Simulation summary

formula; method; remark; activation barrier from the adsorbed reactant [eV]
reaction Mo((CH3)3CN)2(CH3)Cl* → Mo((CH3)3CN)2Cl* + CH3* on Mo(110); RPBE//rev-vdW-DF2; "a ligand is bound by another atom than usual; further bonds break past the saddle"; 0.18